Computed values

GGA-PBEsol gives AcAgOSe (No. 129) (+1% (110) biaxial strain) a lowest optical phonon frequency at Γ (imaginary shown as negative) of 43.61 cm-1. GGA-PBEsol predicts that Au₂Ag₃ (No. 166) has a lowest optical phonon frequency at Γ (imaginary shown as negative) of 33.79 cm-1.